At the r2SCAN level, Ca$_{2}$TaN$_{3}$ (space group Cmc2$_{1}$) (remark: signs depend on the cell's orientation) shows a piezoelectric stress constant (e$_{15}$) of 0.17 C/m², a piezoelectric stress constant (e$_{24}$) of 0.08 C/m², a piezoelectric stress constant (e$_{31}$) of 0.34 C/m², a piezoelectric stress constant (e$_{32}$) of 0.41 C/m² and a piezoelectric stress constant (e$_{33}$) of -1.65 C/m².

According to HSE06+SOC, holes in wurtzite magnesium telluride has a Seebeck coefficient S at room temperature and doping concentration 1e+18 cm⁻³ of 547 μV/K, a Seebeck coefficient S at room temperature and doping concentration 1e+19 cm⁻³ of 350 μV/K, a Seebeck coefficient S at room temperature and doping concentration 1e+20 cm⁻³ of 165 μV/K and a Seebeck coefficient S at room temperature and doping concentration 1e+21 cm⁻³ of 46 μV/K.

According to r2SCAN+rVV10, MnGeSe$_{4}$ (space group P2/m) has a mean on-site force constant Φ$_{ii}$ of Mn of 172 N/m, a mean on-site force constant Φ$_{ii}$ of Ge of 117 N/m and a mean on-site force constant Φ$_{ii}$ of Se of 107 N/m.

At the HSE06 level, Sr5Bi2Te2S6 (space group P-3m1) shows an ε$_{∞}$ of 7.13, a refractive index n of 2.67, a birefringence Δn of 0.494, a below-bandgap Fresnel reflectance of 0.207 and an optical polarizability of 69.4 Å³ per formula unit.

According to HSE06+SOC, holes in Rb2SiF6 (space group Fm-3m) (remark: The holes are so heavy that they may hop rather than move in bands, which the calculation assumes) has a Seebeck coefficient S at T = 900 K and doping concentration 1e+18 cm⁻³ of 907 μV/K, a Seebeck coefficient S at T = 900 K and doping concentration 1e+19 cm⁻³ of 709 μV/K, a Seebeck coefficient S at T = 900 K and doping concentration 1e+20 cm⁻³ of 510 μV/K and a Seebeck coefficient S at T = 900 K and doping concentration 1e+21 cm⁻³ of 310 μV/K.

According to r2SCAN, Ag$_{3}$Cu$_{3}$P$_{2}$S$_{8}$ (space group P1) has a largest longitudinal piezoelectric stress constant of 0.34 C/m², a maximum longitudinal piezoelectric strain coefficient of 5.0 pC/N, a largest shear component of the piezoelectric strain tensor of 8.5 pC/N, an absolute hydrostatic piezoelectric constant d$_{h}$ of 0.5 pC/N, a highest longitudinal piezoelectric coefficient g of 57.2 mV m/N and a highest thickness coupling coefficient k_t² of 1.1 %.

According to r2SCAN+rVV10, Ba$_{3}$SrCa$_{2}$Te$_{6}$ (space group C2/m) (T = 600 K) has a phonon frequency at 50% of cumulative κ$_{lat}$ (grain size 100 nm) of 48 cm^-1 and a phonon frequency at 90% of cumulative κ$_{lat}$ (grain size 100 nm) of 87 cm^-1.

At the HSE06+SOC level, holes in perovskite YGaO$_{3}$ (space group Pnma) shows a Seebeck coefficient S at T = 600 K and doping concentration 1e+18 cm⁻³ of 844 μV/K, a Seebeck coefficient S at T = 600 K and doping concentration 1e+19 cm⁻³ of 646 μV/K, a Seebeck coefficient S at T = 600 K and doping concentration 1e+20 cm⁻³ of 449 μV/K and a Seebeck coefficient S at T = 600 K and doping concentration 1e+21 cm⁻³ of 261 μV/K.

At the r2SCAN+rVV10 level, indium(III) antimonide-I shows a calculated energy gap of 0.1 eV. Measurements on it find a band gap of 0.18 eV (sphalerite, at Γ).

According to r2SCAN, SrSnSiO5 (space group C2/c) has a calculated energy gap of 4.0 eV.

At the r2SCAN level, Li$_{2}$CdGeO$_{4}$ (space group Pmn2$_{1}$) (remark: without LO-TO splitting) shows a highest optical phonon frequency at Γ of 773 cm^-1.

According to r2SCAN, lithium tellurate (Li$_{2}$TeO$_{4}$) (space group P4$_{1}$22) (remark: signs depend on the cell's orientation) has a piezoelectric stress constant (e$_{14}$) of 0.09 C/m².